{"compound": "BaLa2MgO5", "space_group": "Immm", "system": "Sr substituting for Ba, 1 of 5 replaced", "method": "PBEsol", "remark": "doubtful: it relaxed to a cell whose proportions differ from the given one's by over 8%", "energy of substitution [eV]": 0.27}
{"compound": "β-GaSe", "space_group": "P6_3/mmc", "system": "Ni substituting for Ga, 1 of 16 replaced", "method": "PET-OMat-S+D3(BJ) (machine-learned potential)", "energy of substitution [eV]": 1.86}
{"compound": "wurtz-stannite Ag2CdGeS4", "system": "Bi substituting for Ge, 1 of 4 replaced", "method": "r2SCAN+D3(BJ)-ATM", "energy of substitution [eV]": 1.61}
{"compound": "SrCuO2", "space_group": "Cmcm", "system": "Al substituting for Cu, 1 in 8", "method": "PBEsol", "energy of substitution [eV]": -3.74}
{"compound": "Hf3Te2", "space_group": "I4/mmm", "system": "In substituting for Hf (10-fold site), 1 of 15 replaced", "method": "LDA", "remark": "doubtful: it includes the strain energy of another functional's geometry", "energy of substitution [eV]": 0.58}
{"compound": "GaMgO4V", "space_group": "Imma", "system": "Ni substituting for vanadium, 1 of 4 replaced", "method": "WC", "remark": "doubtful: it includes the strain energy of another functional's geometry", "energy of substitution [eV]": 3.09}
{"compound": "alpha-AlC2Ti3", "system": "Na substituting for Ti (3-fold site), 1 of 24 replaced", "method": "PET-OMat-S (machine-learned potential)", "energy of substitution [eV]": 4.35}
{"compound": "IrCo2Cu2Al5", "space_group": "C2/m", "system": "Ga substituting for Al (next to 3 Al, 3 Co, 3 Cu and 2 Ir), 1 in 15", "method": "r2SCAN+SOC", "energy of substitution [eV]": 0.49}
{"compound": "As2Ga4NP", "space_group": "I-42m", "system": "Ge substituting for Ga, 1 of 16 replaced", "method": "HSE06", "remark": "doubtful: it includes the strain energy of another functional's geometry", "energy of substitution [eV]": 1.63}
{"compound": "hexagonal Co3N", "system": "Br substituting for N, 1 of 6 replaced", "method": "PBEsol", "energy of substitution [eV]": 5.27}
{"compound": "La4AgZn2Al", "space_group": "R-3m", "system": "Sn substituting for Al, 1 in 4", "method": "r2SCAN+D3(BJ)-ATM+SOC", "remark": "doubtful: it includes the strain energy of another functional's geometry", "energy of substitution [eV]": -0.89}
{"compound": "La2N2Ni", "space_group": "I4/mmm", "system": "O substituting for N, 1 of 10 replaced", "method": "OFR2", "remark": "doubtful: it includes the strain energy of another functional's geometry", "energy of substitution [eV]": -2.87}
{"compound": "MgPb4S2Se3", "space_group": "Cm", "system": "Sb substituting for Pb (site 4 of 4), 1 in 12", "method": "PBEsol", "energy of substitution [eV]": 1.24}
{"compound": "HfSe8Te2Ti4", "space_group": "P-3m1", "system": "Al substituting for Ti (site 1 of 2), 1 of 12 replaced", "method": "rVV10", "energy of substitution [eV]": 1.59}
{"compound": "AsAuLa", "space_group": "P6_3/mmc", "system": "Si substituting for As, 1 of 8 replaced", "method": "HSE06", "energy of substitution [eV]": 0.22}
{"compound": "AgAl7La2", "space_group": "P-4m2", "system": "Sn substituting for Al (site 2 of 5), 1 of 28 replaced", "method": "r²SCAN", "energy of substitution [eV]": 0.55}